At the r2SCAN level, PuCoBC in P4/nmm shows a field gradient Vzz (Co) of 7.10 ×10²¹ V/m², a field gradient's asymmetry (Co) of 0.00, a quadrupole coupling size (Co) of 72.1 MHz, a highest NQR line (Co) of 15.5 MHz, a field gradient Vzz (B) of -0.87 ×10²¹ V/m² and a field gradient's asymmetry (B) of 0.02.

According to HSE06, RbReO4 in I41/a has a calculated least direct gap of 5.82 eV, a calculated band gap with spin-orbit coupling of 5.78 eV and a calculated least direct gap with spin-orbit coupling of 5.78 eV.